Simulation summary

| compound | symmetry | case | functional | remark | result |
|---|---|---|---|---|---|
| SnSi5 | #164 | using the GeSi5 cell parameters | DFT-PBEsol | - | mean density of states in a window of roughly ±0.4 eV centred on EF 0.113 states/eV per atom |
| KNi2In9 | #191 | - | DFT-PBEsol | - | mean density of states in a window of roughly ±0.4 eV centred on EF 0.345 states/eV per atom |
| Ta3Nb5N8 | #156 | - | DFT-PBE | - | mean density of states in a window of roughly ±0.4 eV centred on EF 0.105 states/eV per atom |
| Ag2In | Pmm2 | +2.4% biaxial strain in the (100) plane | DFT-PBE | - | mean density of states in a window of roughly ±0.4 eV centred on EF 0.302 states/eV per atom; average in-plane stress (σxx + σyy)/2 (tensile > 0) 1.962 GPa |
| HfSn3Se8 | #221 | - | rSCAN | - | mean density of states in a window of roughly ±0.4 eV centred on EF 0.710 states/eV per atom |
| Ta2Si4CGe5 | #156 | - | DFT-PBE | - | mean density of states in a window of roughly ±0.4 eV centred on EF 0.561 states/eV per atom |
| Cd4AgGaO6 | P2/m | - | DFT-PBE | doubtful | mean density of states in a window of roughly ±0.4 eV centred on EF 0.128 states/eV per atom |
| TiZr2TaSe8 | #12 | - | RPBE | doubtful: the average over energy may be far from the value at the Fermi level itself, and can even change the other way | mean density of states in a window of roughly ±0.4 eV centred on EF 0.347 states/eV per atom |
| Zr5NbN6 | #164 | - | PBE+SOC | - | mean density of states in a window of roughly ±0.4 eV centred on EF 0.355 states/eV per atom |
| W5MoN6 | #25 | - | WC | - | mean density of states in a window of roughly ±0.4 eV centred on EF 0.492 states/eV per atom |
| NbMo3S8 | #44 | +2.4% (010) biaxial strain | r2SCAN+D3(BJ) | doubtful | mean density of states in a window of roughly ±0.4 eV centred on EF 0.220 states/eV per atom |
| MnFePt | #42 | - | WC | - | mean density of states in a window of roughly ±0.4 eV centred on EF 1.158 states/eV per atom; maximum spin magnetic moment on a single atom 2.442 Bohr magnetons |